Computed values

transition-state theory on r2SCAN+rVV10 predicts that the reaction [C2H5O]* + Hf(OtBu)4 → OtBu* + [C2H5O]Hf(OtBu)3 (Hf(OtBu)4 = tetrakis(tert-butoxo)hafnium) at a full inhibitor layer of ethanol (bound by EtOH → C2H5O* + ½ H2; 6.7 per nm²) on W (110), bare (surface cell area 1.48 nm², p = 10 Pa) (remark: not checked against measurements; from a constrained structure, not a true saddle; the final products' energy is unknown; with estimated vibrations) has a log10 of the site-normalized net reaction rate in s⁻¹ at 150 °C, with competing channels neglected of -59.8, a log10 of the site-normalized net reaction rate in s⁻¹ at 250 °C, with competing channels neglected of -49.8 and a log10 of the site-normalized net reaction rate in s⁻¹ at 350 °C, with competing channels neglected of -43.0. transition-state theory on r2SCAN+rVV10 predicts that the reaction Hf(NEtMe)4 → Hf(NEtMe)3* + NEtMe* (Hf(NEtMe)4 = tetrakis(ethylmethylamido)hafnium) on Cu (111), bare (surface cell area 1.48 nm², p = 10 Pa) (remark: this method missed its lab check on sticking probabilities; the product can fall back, so it assumes a further step that takes 1 s) has a log10 of the site-normalized net reaction rate in s⁻¹ at 150 °C, with competing channels neglected of 3.5, a log10 of the site-normalized net reaction rate in s⁻¹ at 250 °C, with competing channels neglected of 2.9, a log10 of the site-normalized net reaction rate in s⁻¹ at 350 °C, with competing channels neglected of 0.1 and a log10 of the site-normalized net reaction rate in s⁻¹ at 450 °C, with competing channels neglected of -2.1. transition-state theory on r2SCAN+rVV10 gives the reaction Ru(C6H6)(chd) → Ru(C6H6)* + chd (Ru(C6H6)(chd) = (benzene)(1,3-cyclohexadiene)ruthenium) at a full inhibitor layer of acetic acid (bound by AcOH + NH2* → C2H3O2* + NH3; 4.3 per nm²) on amorphous Si$_3$N$_4$ with surface densities of 4.3 NH$_2$ and 4.3 NH per nm² (surface cell area 1.16 nm², p = 10 Pa) (remark: not checked against measurements; from a constrained structure, not a true saddle; its edge-sharing tetrahedra may be unusually reactive; one patch of a glass that a learned potential made; the constraint may raise the top; the slab has a lower form; the true top may be higher; with estimated vibrations) a log10 of the site-normalized net reaction rate in s⁻¹ at 150 °C, with competing channels neglected of -37.6, a log10 of the site-normalized net reaction rate in s⁻¹ at 250 °C, with competing channels neglected of -30.6 and a log10 of the site-normalized net reaction rate in s⁻¹ at 350 °C, with competing channels neglected of -25.8. transition-state theory on rev-vdW-DF2//r2SCAN+rVV10 predicts that the reaction C3H9Si* + H2 → C3H10Si + H* at a full inhibitor layer of (dimethylamino)trimethylsilane (bound by SiMe3(NMe2) + H* → SiC3H9* + C2H7N; 2.7 per nm²) on amorphous WO$_3$ with 4.1 OH/nm² (model of the native oxide on W) (surface cell area 1.46 nm², p = 10 Pa) (remark: r2SCAN+rVV10 missed its lab check on layers' densities and losses; a higher saddle may lie on the way; one patch of a glass that a learned potential made; the loss may only thin the layer) has a log10 of the site-normalized net reaction rate in s⁻¹ at 150 °C, with competing channels neglected of -23.4, a log10 of the site-normalized net reaction rate in s⁻¹ at 250 °C, with competing channels neglected of -18.3, a log10 of the site-normalized net reaction rate in s⁻¹ at 350 °C, with competing channels neglected of -14.9 and a log10 of the site-normalized net reaction rate in s⁻¹ at 450 °C, with competing channels neglected of -12.4. transition-state theory on rev-vdW-DF2//r2SCAN+rVV10 predicts that the reaction imidazole → N2C3H3* + H* (by N-H scission) on amorphous Al$_2$O$_3$ with 7.2 OH per 100 Å² of surface (surface cell area 1.11 nm², p = 10 Pa) (remark: this method missed its lab check on sticking probabilities; one patch of a glass that a learned potential made; the product can fall back, so it assumes a further step that takes 1 s; the product is barely a minimum; the slab has a lower form; with estimated vibrations) has a log10 of the site-normalized net reaction rate in s⁻¹ at 150 °C, with competing channels neglected of -22.1, a log10 of the site-normalized net reaction rate in s⁻¹ at 250 °C, with competing channels neglected of -18.5, a log10 of the site-normalized net reaction rate in s⁻¹ at 350 °C, with competing channels neglected of -17.6 and a log10 of the site-normalized net reaction rate in s⁻¹ at 450 °C, with competing channels neglected of -17.2. transition-state theory on optB88-vdW//r2SCAN+rVV10 predicts that the reaction O-H* + HfCp2Cl2 → O-Hf(C5H5)Cl2* + CpH (HfCp2Cl2 = dichlorobis(cyclopentadienyl)hafnium) on OH-terminated a-MoO$_3$ (4.1 OH/nm²) as a model for molybdenum native oxide (surface cell area 1.46 nm², p = 10 Pa) (remark: r2SCAN+rVV10 missed its lab check on sticking probabilities; an upper limit; from a constrained structure, not a true saddle; includes a surface proton's move; one patch of a glass that a learned potential made; with estimated vibrations) has a log10 of the site-normalized net reaction rate in s⁻¹ at 150 °C, with competing channels neglected of -0.3, a log10 of the site-normalized net reaction rate in s⁻¹ at 250 °C, with competing channels neglected of -0.6, a log10 of the site-normalized net reaction rate in s⁻¹ at 350 °C, with competing channels neglected of -0.7 and a log10 of the site-normalized net reaction rate in s⁻¹ at 450 °C, with competing channels neglected of -0.8. transition-state theory on optB88-vdW//r2SCAN+rVV10 predicts that the reaction AsH3 → AsH2* + H* (opening one of the surface's Si-Si bonds) on H-passivated Si(110) with a single H bonded to every outermost Si atom (surface cell area 1.25 nm², p = 10 Pa) (remark: r2SCAN+rVV10 missed its lab check on sticking probabilities; the product can fall back, so it assumes a further step that takes 1 s; with estimated vibrations) has a log10 of the site-normalized net reaction rate in s⁻¹ at 150 °C, with competing channels neglected of -22.1, a log10 of the site-normalized net reaction rate in s⁻¹ at 250 °C, with competing channels neglected of -17.5, a log10 of the site-normalized net reaction rate in s⁻¹ at 350 °C, with competing channels neglected of -14.4 and a log10 of the site-normalized net reaction rate in s⁻¹ at 450 °C, with competing channels neglected of -12.8. transition-state theory on rev-vdW-DF2//r2SCAN+rVV10 gives the reaction [C2H2N3]* + Ru(EtCp)2 → EtCp* + [C2H2N3]Ru(EtCp)* (Ru(EtCp)2 = bis(ethylcyclopentadienyl)ruthenium) at a full inhibitor layer of 1,2,4-triazole (bound by triazole → C2H2N3* + ½ H2; 5.6 per nm²) on bare TiN(100) (1.78 nm² cell, gas at 10 Pa) (remark: not checked against measurements; from a constrained structure, not a true saddle; the final products' energy is unknown; with estimated vibrations) a log10 of the site-normalized net reaction rate in s⁻¹ at 150 °C, with competing channels neglected of -98.9, a log10 of the site-normalized net reaction rate in s⁻¹ at 250 °C, with competing channels neglected of -80.2 and a log10 of the site-normalized net reaction rate in s⁻¹ at 350 °C, with competing channels neglected of -67.5. transition-state theory on r2SCAN+rVV10 predicts that the reaction O-[C4H12NSi]* + HfCp(OMe)3 → O-Hf(C5H5)(OMe)2* + [C4H12NSi]OMe (HfCp(OMe)3 = (cyclopentadienyl)trimethoxohafnium) at a full inhibitor layer of bis(dimethylamino)dimethylsilane (bound by SiMe2(NMe2)2 + H* → SiC4H12N* + C2H7N; 1.7 per nm²) on amorphous HfO$_2$ with 6.7 OH per 100 Å² of surface (surface cell area 1.19 nm², p = 10 Pa) (remark: not checked against measurements; no saddle was found; one patch of a glass that a learned potential made; the products lie above the transition state; with estimated vibrations) has a log10 of the site-normalized net reaction rate in s⁻¹ at 150 °C, with competing channels neglected of -7.0, a log10 of the site-normalized net reaction rate in s⁻¹ at 250 °C, with competing channels neglected of -7.1 and a log10 of the site-normalized net reaction rate in s⁻¹ at 350 °C, with competing channels neglected of -7.1. transition-state theory on ωB97M-V//r2SCAN+rVV10 gives the reaction O-H* + MoO2Br2 → O-MoO2Br* + HBr at a full inhibitor layer of (dimethylamino)trimethylsilane (bound by SiMe3(NMe2) + H* → SiC3H9* + C2H7N; 2.8 per nm²) on amorphous SiO$_2$ with 4.1 OH per 100 Å² of surface (surface cell area 1.45 nm², p = 10 Pa) (remark: not checked against measurements; one patch of a glass that a learned potential made; the slab has a lower form; with estimated vibrations) a log10 of the site-normalized net reaction rate in s⁻¹ at 250 °C, with competing channels neglected of -8.5, a log10 of the site-normalized net reaction rate in s⁻¹ at 400 °C, with competing channels neglected of -6.9 and a log10 of the site-normalized net reaction rate in s⁻¹ at 550 °C, with competing channels neglected of -5.8. transition-state theory on r2SCAN+rVV10 gives the reaction MoO2Br2 → MoO2Br* + Br* on Ru (0001), bare (surface cell area 1.01 nm², p = 10 Pa) (remark: this method missed its lab check on sticking probabilities; an upper limit; no saddle was found; the adsorbed molecule has a nearly broken bond) a log10 of the site-normalized net reaction rate in s⁻¹ at 150 °C, with competing channels neglected of 4.2, a log10 of the site-normalized net reaction rate in s⁻¹ at 250 °C, with competing channels neglected of 4.1, a log10 of the site-normalized net reaction rate in s⁻¹ at 350 °C, with competing channels neglected of 4.1 and a log10 of the site-normalized net reaction rate in s⁻¹ at 450 °C, with competing channels neglected of 4.1. transition-state theory on ωB97M-V//r2SCAN+rVV10 gives the reaction Si-H* + SiHCl3 → Si-Cl* + SiH2Cl2 on Si0.5Ge0.5(100)-(2×1), with one H on each dimer atom (1.22 nm² cell, gas at 10 Pa) (remark: r2SCAN+rVV10 missed its lab check on sticking probabilities; one random arrangement of the alloy; with estimated vibrations) a log10 of the site-normalized net reaction rate in s⁻¹ at 150 °C, with competing channels neglected of -16.3, a log10 of the site-normalized net reaction rate in s⁻¹ at 250 °C, with competing channels neglected of -13.1, a log10 of the site-normalized net reaction rate in s⁻¹ at 350 °C, with competing channels neglected of -11.0 and a log10 of the site-normalized net reaction rate in s⁻¹ at 450 °C, with competing channels neglected of -9.4. transition-state theory on r2SCAN+rVV10 gives the reaction O-H* + Ru(tmm)(CO)3 → O-Ru(CO)3(tmm·H)* (Ru(tmm)(CO)3 = tricarbonyl(trimethylenemethane)ruthenium) at a full inhibitor layer of bis(dimethylamino)dimethylsilane (bound by SiMe2(NMe2)2 + H* → SiC4H12N* + C2H7N; 1.4 per nm²) on native copper oxide modeled as Cu$_2$O(100) with 5.6 bridging OH nm⁻² (surface cell area 1.43 nm², p = 10 Pa) (remark: not checked against measurements; the product can fall back, so it assumes a further step that takes 1 s; with estimated vibrations) a log10 of the site-normalized net reaction rate in s⁻¹ at 150 °C, with competing channels neglected of -14.9, a log10 of the site-normalized net reaction rate in s⁻¹ at 250 °C, with competing channels neglected of -14.7 and a log10 of the site-normalized net reaction rate in s⁻¹ at 350 °C, with competing channels neglected of -14.5. transition-state theory on optB88-vdW//r2SCAN+rVV10 predicts that the reaction HfCp2Cl2 → Hf(C5H5)2Cl* + Cl* (HfCp2Cl2 = dichlorobis(cyclopentadienyl)hafnium) on bare C54-TiSi2(001) (1.57 nm² cell, gas at 10 Pa) (remark: r2SCAN+rVV10 missed its lab check on sticking probabilities; the adsorbed molecule has a nearly broken bond; the product can fall back, so it assumes a further step that takes 1 s; the slab has a lower form; with estimated vibrations) has a log10 of the site-normalized net reaction rate in s⁻¹ at 150 °C, with competing channels neglected of -5.7, a log10 of the site-normalized net reaction rate in s⁻¹ at 250 °C, with competing channels neglected of -4.6, a log10 of the site-normalized net reaction rate in s⁻¹ at 350 °C, with competing channels neglected of -3.9 and a log10 of the site-normalized net reaction rate in s⁻¹ at 450 °C, with competing channels neglected of -3.4. transition-state theory on r2SCAN+rVV10 predicts that the reaction HfCpCl3 → C5H4Cl3Hf* + H* (by C-H scission; HfCpCl3 = trichloro(cyclopentadienyl)hafnium) on Mo (110), bare (surface cell area 1.12 nm², p = 10 Pa) (remark: this method missed its lab check on sticking probabilities; a lower path may exist; assumes that the H is carried off; other bonds change too; the adsorbed molecule has a nearly broken bond; with estimated vibrations) has a log10 of the site-normalized net reaction rate in s⁻¹ at 150 °C, with competing channels neglected of 4.1, a log10 of the site-normalized net reaction rate in s⁻¹ at 250 °C, with competing channels neglected of 4.1, a log10 of the site-normalized net reaction rate in s⁻¹ at 350 °C, with competing channels neglected of 4.1 and a log10 of the site-normalized net reaction rate in s⁻¹ at 450 °C, with competing channels neglected of 4.0. transition-state theory on HSE06-D3(BJ)//r2SCAN+rVV10 gives the reaction Ru(tmm)(CO)3 → Ru(tmm)(CO)2* + CO (Ru(tmm)(CO)3 = tricarbonyl(trimethylenemethane)ruthenium) at a full inhibitor layer of (dimethylamino)trimethylsilane (bound by SiMe3(NMe2) + H* → SiC3H9* + C2H7N; 3.4 per nm²), less one molecule per cell, on amorphous TiO2 with 4.1 OH per nm² (1.46 nm² cell, gas at 10 Pa) (remark: not checked against measurements; one patch of a glass that a learned potential made; with estimated vibrations) a log10 of the site-normalized net reaction rate in s⁻¹ at 150 °C, with competing channels neglected of -15.8, a log10 of the site-normalized net reaction rate in s⁻¹ at 250 °C, with competing channels neglected of -12.9 and a log10 of the site-normalized net reaction rate in s⁻¹ at 350 °C, with competing channels neglected of -11.0.